{"formula": "Sc2LaBiO6", "sg": "Cc", "xc": "GGA-PBEsol", "mean atomic volume [Å³/atom]": 13}
{"formula": "CaNbNO2", "sg": "P4mm", "xc": "DFT-LDA", "remark": "doubtful", "m_e* [m_e]": 0.62}
{"formula": "MgZrNi2", "sg": "Fm-3m, no. 225", "case": "applied [001]–[110] shear of +2.25%", "xc": "EV93", "electronic DOS in a window of about ±0.2 eV centered on the Fermi energy [states/eV per atom]": 0.746, "mean Fermi speed [10⁵ m/s]": 4.365}
{"formula": "Sr2YAlAg2Se6", "sg": "Cm", "xc": "GGA-PBEsol", "ΔH_f [eV atom⁻¹]": -1.2}
{"formula": "SrAgSCl", "sg": "P4/nmm, no. 129", "xc": "r2SCAN meta-GGA", "static dielectric constant": 30}
{"formula": "In3GaAl2N6", "sg": "P3m1, no. 156", "xc": "r2SCAN+SOC", "ΔH_f [eV atom⁻¹]": -0.6}
{"formula": "MgHg2Se2Te", "sg": "Cm, no. 8", "xc": "GGA-PBEsol", "ΔH_f [eV atom⁻¹]": -0.5}
{"formula": "Mg2CdZn2O5", "sg": "R-3m, no. 166", "case": "under uniaxial strain of +1.5% in the [1-100] direction", "xc": "GGA-PBEsol", "computed lowest direct band-gap energy E_dir [eV]": 1.389}
{"formula": "SrPt2Cu3", "sg": "P6/mmm, no. 191", "xc": "GGA-PBEsol", "ρ(300 K) [μΩ cm]": 12}
{"formula": "YNi3Cu2", "sg": "P6/mmm", "case": "+0.75% biaxial strain in the (0001) plane", "xc": "MACE-MPA-0 (machine-learned potential)", "strain energy [meV atom⁻¹]": 1.198, "average in-plane stress (tensile positive) [GPa]": 1.782}
{"formula": "GaIn4BAs6", "sg": "Cm, no. 8", "xc": "r2SCAN meta-GGA", "highest phonon frequency at q = 0 for the cell used in the calculation [1/cm]": 571.7}
{"formula": "Cu2Al2Se3Te", "sg": "C2, no. 5", "xc": "DFT-LDA", "mean atomic volume [Å³/atom]": 22}